DFT results

## Ti5Si3 (P63/mcm), Co migration by the vacancy mechanism, on Ti's site, paired with a vacancy of Ti
RPBE on r²SCAN geometries results
m_Co, lowest-energy state: 0.56 Bohr magnetons

## hexagonal Ru (P63/mmc), vacancy-mediated migration of Co, substituting for Ru, as a complex with a vacant Ru site
PBEsol on r²SCAN geometries results
Co magnetic moment at the saddle point: 0.0 Bohr magnetons